Computed values

crystal  space group  case  method  result
Rb₁₃Ag₂P₅  P-3m1  -  r2SCAN+rVV10  net spin moment 0.00 μB per atom
Cu18In9Ga8CmO36  P-3m1  -  r²SCAN  bulk modulus 148 GPa
Hf₅TiN₆  C2/m  -  r²SCAN  mass density 12.56 g/cm³; energy above the lowest-energy combination of other phases 39 meV per atom; cohesive energy per atom 7.37 eV atom⁻¹; DOS at EF 0.32 per eV per atom
AlSi₄C₄N  Pmn2₁  (0 1 0)-oriented surface, alt. termination  r²SCAN  surface energy 2.60 J m⁻²